Simulation summary

* BaAuZn (Cmcm): HSE06 hybrid DFT ΔE<sub>f</sub> -0.53 eV per atom
* perovskite CdTiO<sub>3</sub> (Pnma), -0.8% uniaxial strain along [001]: DFT (PBEsol) median energy of optical excitations 4.690 eV, strain energy 0.555 meV atom⁻¹, uniaxial stress (+ tensile, − compressive) -1.884 GPa
* post-aragonite CaCO<sub>3</sub>, at 4 GPa: r2SCAN meta-GGA (remark: doubtful) average electron effective mass 1.79 m_e
* SbS (P6<sub>3</sub>/mmc): r2SCAN meta-GGA density 5.659 g/cm³, average nearest-neighbor distance ⟨d<sub>NN</sub>⟩ 2.887 Å, a 3.613 Å, c-axis length 7.987 Å, average distance from the Sb site to its 6 nearest neighbors 2.887 Å
* MnRuZnGa (F-43m), spins tetrahedral: DFT (PBEsol) average nearest-neighbor distance ⟨d<sub>NN</sub>⟩ 2.575 Å
* CoPtPd2 (I-4m2): HSE12 (remark: doubtful: the run may have ended in a false, metastable or unconverged electronic or spin state) N(E) within ~0.2 eV of E<sub>F</sub> 0.516 states/eV per atom, degree of spin polarisation around E<sub>F</sub> -48.38 %
* InB4N2Sb3 (R3m): optB88-vdW N(E) within ~0.2 eV of E<sub>F</sub> 0.162 states/eV per atom
* Ta<sub>4</sub>SnC<sub>2</sub>As (P-6m2): DFT-LDA volume per atom 14.4 Å³ per atom